TaHf<sub>2</sub>C<sub>2</sub> [No. 166], using the TaV<sub>2</sub>C<sub>2</sub> cell parameters | PBEsol | density of states within about 0.2 eV of the Fermi level: 0.400 states/eV per atom
Zr<sub>3</sub>Fe<sub>2</sub>Rh [No. 123] | r²SCAN | density of states within about 0.2 eV of the Fermi level: 0.712 states/eV per atom | spin polarisation near the Fermi level: -9.20 % | largest spin moment on one atom: 1.978 μB
MoAg4 [I4/m], on the lattice of MoPd4 | LDA | density of states within about 0.2 eV of the Fermi level: 1.131 states/eV per atom
TaMo<sub>3</sub>Ni<sub>2</sub>Co<sub>2</sub> [No. 42] | HSE12s (remark: doubtful: the k-mesh, or the interpolation on it, may be too coarse) | density of states within about 0.2 eV of the Fermi level: 0.498 states/eV per atom
In<sub>3</sub>B<sub>2</sub>AsSb<sub>4</sub> [No. 44] | r²SCAN | density of states within about 0.2 eV of the Fermi level: 0.121 states/eV per atom
Co<sub>2</sub>BiSbO<sub>6</sub> [No. 148], spin-paired calculation | MS0 | density of states within about 0.2 eV of the Fermi level: 0.481 states/eV per atom
hexagonal NbB<sub>2</sub>, shear strain of +6.75% between the [1-100] and [11-20] directions | HSE06 | density of states within about 0.2 eV of the Fermi level: 0.274 states/eV per atom | mean Fermi velocity: 10.03 10⁵ m/s
ordered Ta<sub>0.5</sub>Nb<sub>0.5</sub>Co<sub>2</sub>Mo [No. 115] | PBEsol | density of states within about 0.2 eV of the Fermi level: 1.310 states/eV per atom